Calculated properties

* Ca2Tl8Pb (P4/mmm), thallium 4f core state, reference: thallium, in space group 194: DFT-r2SCAN binding energy relative to the Fermi level 117.63 eV, BE shift -0.17 eV, initial-state BE shift -0.03 eV, final-state part of the XPS binding energy shift -0.14 eV